Computed values

intermetallic Rh4TiAl5 (space group P4/mmm) by PET-OMat-S (machine-learned potential) → modulus of rigidity (Hill average) 89.00 GPa, VRH Young's modulus 225.3 GPa, C11 279.3 GPa, C12 97.26 GPa, C13 116.6 GPa, C33 227.5 GPa
Tl3SeCl (space group C2/m) by rVV10 → incompressibility 22 GPa
dihafnium nitride (space group R-3m) by DFT-PBEsol (remark: doubtful) → Drude ħω_p (ab-plane component) 4.624 eV
intermetallic SrScZn4 (space group Pmmm), same cell size and shape as CaScZn4 by DFT-HSE06 → calculated bandgap 0.00 eV
ordered In0.75Al0.25P0.5As0.5 (space group Pmm2) by PET-MAD-S 1.6 (machine-learned potential) → direction-averaged lattice contribution to the thermal conductivity at 300 K 19.34 W/(m K), lattice thermal conductivity (κ_xx + κ_yy + κ_zz)/3 at 300 K with one isotope per element 19.37 W/(m K)
intermetallic CaMgPd2Zn (space group I-4m2) by r2SCAN+SOC → cell volume per atom 19.5 Å^3/atom
cesium lithium cadmium sulfide CsLiCdS2 (space group P3m1) by PET-MAD-S 1.6 (machine-learned potential) → incompressibility 35 GPa
chalcopyrite copper aluminium disulphide by DFT-PBEsol → lowest zone-center optical phonon frequency (negative if imaginary) 81.57 1/cm, direction-averaged lattice contribution to the thermal conductivity at 300 K 7.737 W/(m K), basal-plane (⊥ c) lattice thermal conductivity at T = 300 K 7.703 W/(m K), c-axis lattice thermal conductivity at 300 K 7.806 W/(m K), lattice thermal conductivity (κ_xx + κ_yy + κ_zz)/3 at 300 K with one isotope per element 7.767 W/(m K)
intermetallic Hf6Nb2VIn3 (space group Cmmm) by DFT-r2SCAN → net magnetization 0.17 μ_B/atom
ordered BiAl0.5Ga0.5O3 (space group Cm) by SevenNet-0 (machine-learned potential) (remark: doubtful: the cell and its end members may not have kept one structure) → enthalpy of mixing ΔH_mix from the Cm end members BiGaO3 and BiAlO3 4.597 meV/atom
intermetallic Lu5In (space group P4/mmm) by DFT-r2SCAN → electronic density of states near the Fermi level (within about 0.2 eV) 1.207 states/eV per atom, modulus of rigidity (Hill average) 25.40 GPa, VRH Young's modulus 65.04 GPa, C11 84.61 GPa, C12 21.89 GPa, C13 41.69 GPa
Ta2PtPd (space group Cmmm), +1.5% biaxial strain in the (001) plane by BEEF-vdW → electronic density of states near the Fermi level (within about 0.2 eV) 0.696 states/eV per atom, mean Fermi speed 5.086 10⁵ m/s, mean in-plane stress (negative in compression) 6.517 GPa